{"compound": "Mg-Mn-Bi compound Mg14MnBi", "space_group": "#187", "system": "neutral Mn-on-Mg antisite defect (Mn_Mg) (next to 1 Bi, 10 Mg and 1 Mn), 32-atom cell, chemical potentials of the pure elements", "method": "DFT (PBEsol)", "E_form [eV]": 1.03}
{"compound": "W3Rh5", "space_group": "Amm2", "system": "neutral W vacancy (site 3 of 3), 32-atom cell, Rh-rich", "method": "r²SCAN+SOC", "remark": "doubtful: it includes the strain energy of another functional's geometry", "E_form [eV]": 1.74}
{"compound": "Ta-W compound TaW7", "space_group": "#166", "system": "neutral W vacancy (V_W) (site 3 of 3), 32-site supercell, μ_W at the W-rich limit", "method": "DFT (PBEsol)", "E_form [eV]": 4.33}
{"compound": "ordered Hf0.5Zr0.5N", "space_group": "#59", "system": "neutral Zr vacancy (V_Zr), 32-atom cell, chemical potentials of the pure elements", "method": "DFT (PBEsol)", "E_form [eV]": 4.33}